According to r²SCAN+D4, tetragonal ordered Mg<sub>0.2</sub>Zn<sub>0.8</sub>S (I-4, No. 82) (remark: doubtful: it includes the strain energy of another functional's geometry) has a ΔE<sub>f</sub> of -1.2 eV atom⁻¹.
According to rev-vdW-DF2, rhombohedral MoSn<sub>2</sub>Se<sub>6</sub> (R-3, No. 148) has a ΔE<sub>f</sub> of -0.3 eV atom⁻¹.
At the DFT (PBE) level, orthorhombic Ba<sub>3</sub>MnSi<sub>3</sub> (Cmce, No. 64) shows a ΔE<sub>f</sub> of -0.2 eV atom⁻¹.
At the DFT (PBEsol) level, Zr3W3C5 (Cm) shows a ΔE<sub>f</sub> of -0.5 eV atom⁻¹.
At the DFT-LDA level, GaAlNP (R3m) shows a ΔE<sub>f</sub> of -0.5 eV atom⁻¹.
At the DFT (PBE) level, monoclinic PdNi<sub>3</sub>Ge<sub>4</sub> (Pm, No. 6) shows a ΔE<sub>f</sub> of -0.3 eV atom⁻¹.
According to PBE+U, EuPt2Ge2 (P21/c) has a ΔE<sub>f</sub> of -0.8 eV atom⁻¹.
According to DFT (PBEsol), trigonal Ag<sub>2</sub>AuCl<sub>3</sub> (P-3m1, No. 164) has a ΔE<sub>f</sub> of -0.2 eV atom⁻¹.